Computed values

Crystal, Symmetry, System, Theory, Result, experimental value
wurtzite CdO, -, "(11-20) surface plane, 3.6 Å slab", SevenNet-0 (machine-learned potential), surface energy σ 0.50 J m-2, "CdO (Fm-3m): mean surface energy = 0.5 J/m² (rough surface enthalpy from heat of dissolution of powder, heat of solution calorimetry)"
MgSn3O4, "Amm2, no. 38", "ultrathin sheet, 1-layer", PBE+D3(BJ), cleavage energy E_cl 0.48 J m-2, -
GeSi9, "R3m, no. 160", "neutral antisite Ge on the Si sublattice (GeSi) (site 3 of 9), supercell size: 30 atoms", PBEsol, mean outward NN displacement Δr around the defect 0.038 Å; max. displacement of host atoms 0.040 Å, -
MoSSe, P3m1, "sheet, 2 layers", HSE06, EA 4.42 eV, -
Zr2V3Fe, "R-3m, no. 166", "Na atom occupying a Zr lattice site (Na_Zr), 1-in-8 replacement", PET-OMat-S (machine-learned potential), substitutional energy 3.59 eV, -
Ga3Sb2As, Imm2, "neutral Sb interstitial, 30-atom cell, from the pure elements", SevenNet-l3i5 (machine-learned potential), defect formation energy 2.41 eV, -
YSc2Al2N5, "Immm, no. 71", -, PBE, E_form -1.37 eV/atom, -
FeB-type HfSi, Pnma, "(001) surface, 10.4 Å film", PBEsol, mean density of states in a window of roughly ±0.2 eV centred on E_F 0.621 states/eV per atom, -